r2SCAN+U predicts that a random alloy of V0.75Sn0.25O2 [Pmma] (remark: The cell didn't keep the structure that is given, since the atoms of one kind of site moved 0.18 Å together, so its values are those of a distorted form) has a cell volume per atom of 10.4 Å³/atom.